Computed values

crystal & symmetry & system & method & computed energy gap [eV] \\
\hline
Zn$_{2}$SnHfO$_{6}$ & R3 & keeping the Zn$_{2}$SnGeO$_{6}$ lattice & GGA-PBE & 3.03 \\